First-principles data

With DFT (r2SCAN), we obtain for an In atom (bonded to 5 O; 3.27 Å from the defect) at two interstitial H from a split H2 (charge 0; as one H on metal and a hydroxyl; the metals nearest to either H are Zn at 1.6 Å, Zn at 1.7 Å, In at 2.6 Å, Zn at 2.6 Å and In at 2.6 Å) in amorphous indium zinc oxide with an atomic In:Zn ratio of 2:1 (remark: such values missed their lab check, which had only other elements; a learned potential made the glass) a ¹¹⁵In C_Q of 301 MHz and a quadrupolar asymmetry parameter ηQ of 0.54.
With HSE06 on r2SCAN geometries, we obtain for an In atom (bonded to 5 O; 3.82 Å from the defect) at an O vacancy (charge +2; the missing O was bonded to 3 In and 1 Zn; nearest metals In at 2.0 Å, Zn at 2.3 Å, In at 2.4 Å, In at 2.7 Å and In at 3.5 Å) in amorphous indium zinc oxide with an atomic In:Zn ratio of 1:3 (remark: such values missed their lab check, which had only other elements; a learned potential made the glass; includes a lasting rearrangement of the glass) a ¹¹⁵In C_Q of 301 MHz.
Calculations on an In atom (bonded to 5 O at 2.10 to 2.17 Å) in amorphous indium gallium oxide with an atomic In:Ga ratio of 1:2 (no defects, quench #5) with r2SCAN with semicore states (remark: such values missed their lab check, which had only other elements; a learned potential made the glass) yield a ¹¹⁵In C_Q of 214 MHz.
With LAK on r2SCAN geometries, we obtain for an In atom (bonded to 6 O; to 5 O without the defect; 2.68 Å from the defect) (the lower in coupling of 2 such) at interstitial H (charge -1; as a hydroxyl; nearest metals Zn at 2.6 Å, Zn at 2.6 Å, In at 2.7 Å, In at 2.7 Å and Zn at 3.0 Å) in amorphous indium zinc oxide with an atomic In:Zn ratio of 1:1 (remark: such values missed their lab check, which had only other elements; a learned potential made the glass; it may ionize in a larger cell; metals trap two of the electrons, and in HSE06 such forms are almost never as stable as charge +1; includes a lasting rearrangement of the glass) a ¹¹⁵In C_Q of -169 MHz.